Computed values

At the r2SCAN meta-GGA level, Nb2Co3Ir3 (Pm) shows an elastic stiffness constant C44 of 119 GPa, an elastic stiffness constant C55 of 126 GPa, an elastic stiffness constant C66 of 110 GPa, an elastic stiffness constant C15 of 3.4 GPa, an elastic stiffness constant C25 of 15.4 GPa and an elastic stiffness constant C35 of -15.1 GPa.
According to r2SCAN meta-GGA, K2Al2Sb2O7 (P-3m1) has an elastic stiffness constant C11 of 150 GPa, an elastic stiffness constant C12 of 58.9 GPa, an elastic stiffness constant C13 of 14.8 GPa, an elastic stiffness constant C33 of 59.2 GPa, an elastic stiffness constant C44 of 12.6 GPa and an elastic stiffness constant C14 of -1.7 GPa.
At the r2SCAN meta-GGA level, Au2GaAl6 (Immm) shows an elastic stiffness constant C44 of 77.3 GPa, an elastic stiffness constant C55 of 38.7 GPa and an elastic stiffness constant C66 of 77.2 GPa.
According to r2SCAN meta-GGA, Sr2AsN2 (C2/m) has an elastic stiffness constant C46 of -4.3 GPa.
At the r2SCAN meta-GGA level, La5NS4 (R-3m) shows an elastic stiffness constant C11 of 141 GPa, an elastic stiffness constant C12 of 57.8 GPa, an elastic stiffness constant C13 of 71.6 GPa, an elastic stiffness constant C33 of 134 GPa, an elastic stiffness constant C44 of 66.8 GPa and an elastic stiffness constant C14 of 20.9 GPa.
At the r²SCAN+U level, MnO(SO4) (C2/c) shows an elastic stiffness constant C11 of 120 GPa, an elastic stiffness constant C12 of 71.4 GPa, an elastic stiffness constant C13 of 53.4 GPa, an elastic stiffness constant C22 of 151 GPa, an elastic stiffness constant C23 of 41.0 GPa and an elastic stiffness constant C33 of 252 GPa.
According to r2SCAN meta-GGA, BaNb2N4 (Cc) has an elastic stiffness constant C44 of 30.5 GPa, an elastic stiffness constant C55 of 31.0 GPa, an elastic stiffness constant C66 of 22.4 GPa, an elastic stiffness constant C15 of 3.2 GPa, an elastic stiffness constant C25 of -3.4 GPa and an elastic stiffness constant C35 of -0.3 GPa.
According to r²SCAN+rVV10, Sr6Bi2PN (P21/c) has an elastic stiffness constant C44 of 25.2 GPa, an elastic stiffness constant C55 of 24.1 GPa, an elastic stiffness constant C66 of 27.7 GPa, an elastic stiffness constant C15 of 1.5 GPa, an elastic stiffness constant C25 of 0.3 GPa and an elastic stiffness constant C35 of -3.0 GPa.
According to r2SCAN meta-GGA, La4NiIr (C2/m) has an elastic stiffness constant C44 of 13.3 GPa, an elastic stiffness constant C55 of 16.2 GPa, an elastic stiffness constant C66 of 14.1 GPa, an elastic stiffness constant C15 of -6.1 GPa, an elastic stiffness constant C25 of 1.3 GPa and an elastic stiffness constant C35 of -6.0 GPa.
According to r2SCAN meta-GGA, Sc8PtAg2 (C2/m) has an elastic stiffness constant C44 of 47.8 GPa, an elastic stiffness constant C55 of 22.3 GPa, an elastic stiffness constant C66 of 45.5 GPa, an elastic stiffness constant C15 of -8.0 GPa, an elastic stiffness constant C25 of 0.3 GPa and an elastic stiffness constant C35 of -1.7 GPa.
According to r²SCAN+rVV10, Ba8AgAu3 (R-3m) has an elastic stiffness constant C11 of 23.5 GPa, an elastic stiffness constant C12 of 10.0 GPa, an elastic stiffness constant C13 of 8.2 GPa, an elastic stiffness constant C33 of 15.5 GPa, an elastic stiffness constant C44 of 4.9 GPa and an elastic stiffness constant C14 of 1.2 GPa.
According to r2SCAN meta-GGA, Ti3Ni2Pd2As4 (Pm) has an elastic stiffness constant C11 of 193 GPa, an elastic stiffness constant C12 of 107 GPa, an elastic stiffness constant C13 of 98.5 GPa, an elastic stiffness constant C22 of 214 GPa, an elastic stiffness constant C23 of 118 GPa and an elastic stiffness constant C33 of 261 GPa.
According to r2SCAN meta-GGA, ThRh4B4 (P42/nmc) has an elastic stiffness constant C11 of 451 GPa, an elastic stiffness constant C12 of 142 GPa, an elastic stiffness constant C13 of 162 GPa, an elastic stiffness constant C33 of 405 GPa, an elastic stiffness constant C44 of 67.2 GPa and an elastic stiffness constant C66 of 107 GPa.
According to r2SCAN meta-GGA, PrMnSi (P4/nmm) has an elastic stiffness constant C11 of 149 GPa, an elastic stiffness constant C12 of 30.9 GPa, an elastic stiffness constant C13 of 47.9 GPa, an elastic stiffness constant C33 of 106 GPa, an elastic stiffness constant C44 of 52.4 GPa and an elastic stiffness constant C66 of 66.5 GPa.
At the r²SCAN+rVV10 level, SrLa4Sb5 (Immm) shows an elastic stiffness constant C44 of 13.4 GPa, an elastic stiffness constant C55 of 51.2 GPa and an elastic stiffness constant C66 of 13.3 GPa.
At the r²SCAN+rVV10 level, Rb2HgTe (Fm-3m) shows an elastic stiffness constant C11 of 25.3 GPa, an elastic stiffness constant C12 of 13.0 GPa and an elastic stiffness constant C44 of 13.4 GPa.